* Ba2MgAu (R3m): PET-OMat-S (machine-learned potential) bulk modulus K 11 GPa
* Hf2VPt (P4/mmm), (110) surface, 4.6 Å film: BLYP calculated band-gap energy 0.0 eV
* cesium hexafluoroplatinate(IV) (Fm-3m), (110) surface, 9.5 Å film: r²SCAN surface energy 0.2 J m-2
* (110)-oriented AuO surface (P21/c), 14.0 Å film: HISS ionisation energy 7.1 eV